tungsten diphosphide (space group Cmc21) by DFT (PBEsol) → density of states within about 0.2 eV of the Fermi level 0.185 states/eV per atom